Simulation summary

cuprite dicopper oxide, H interstitial migration, charge state -1 / DFT (r2SCAN) (remark: The lowest form's or the saddle's largest moves, in the smaller cell and then in HSE06, add up to over 0.8 Å, so HSE06's value is less sure; this method missed its lab check) / barrier to long-range migration in 3D: 0.22 eV
GaN (gallium(III) nitride), La interstitial migration, charge state +3 / RPA+ on r2SCAN's orbitals (remark: In r2SCAN a form with the displaced host atom further from the guest, or the host further rearranged, lies up to 0.8 eV below the lowest compact form; this method missed its lab check) / activation energy for migration in the (0 0 1) plane: 0.88 eV
HfO2, Ti migration by the interstitial mechanism, polar orthorhombic, charge +4 / DFT (r2SCAN) (remark: this method missed its lab check) / barrier height for migration in the [0 0 1] direction: 2.52 eV
zinc-blende boron nitride, Ru interstitial migration, charge state +1, unpaired electrons: 1 / DFT (r2SCAN) (remark: this method missed its lab check) / barrier to long-range migration in 3D: 2.30 eV
rhombohedral lithium tantalate, Au interstitial migration, charge state +3 / DFT (r2SCAN) / E_mig for 3D diffusion: 1.84 eV
bixbyite yttrium(III) oxide, Hf interstitial migration, charge state +4 / DFT (r2SCAN) (remark: r2SCAN's barrier changed by -0.49 eV from the smaller supercell to the larger, so it may not be converged in the cell's size; In r2SCAN a form with the displaced host atom further from the guest, or the host further rearranged, lies up to 0.4 eV below the lowest compact form) / E_mig for 3D diffusion: 1.76 eV
α-quartz germanium oxide, Ru interstitial migration, charge state +1, unpaired electrons: 3 / hybrid DFT (HSE06) / ΔE_m ([0 0 1] direction): 0.22 eV
orthorhombic disilicon dinitride oxide, Zn interstitial migration, charge state +2 / hybrid DFT (HSE06) / ΔE_m ([0 0 1] direction): 0.60 eV
double perovskite Ba2NiMoO6 in Fm-3m, No. 225, O vacancy hopping, ion charge: -2, path: the easiest / HSE06 on a learned potential's paths / migration energy ΔE_m: 1.26 eV
GaP (gallium(III) phosphide), Ta interstitial migration, charge state +2, unpaired electrons: 3 / DFT (r2SCAN) (remark: If the spin changes on the way, to 1 unpaired electrons, the barrier in r2SCAN could be as low as 1.89 eV; If the spin changes on the way, to 1 unpaired electrons, the barrier in HSE06 could be as low as 2.06 eV) / barrier to long-range migration in 3D: 2.10 eV
hexagonal lanthanum(III) oxide, Cl interstitial migration, charge state -1 / RPA+ on r2SCAN's orbitals (remark: In r2SCAN a form with the displaced host atom further from the guest, or the host further rearranged, lies up to 0.4 eV below the lowest compact form; this method missed its lab check) / activation energy for migration in the (0 0 1) plane: 1.13 eV
zinc-blende ZnS, Si interstitial migration, charge state +4 / DFT (r2SCAN) (remark: In r2SCAN a form with the displaced host atom further from the guest, or the host further rearranged, lies up to 0.5 eV below the lowest compact form; this method missed its lab check) / barrier to long-range migration in 3D: 2.24 eV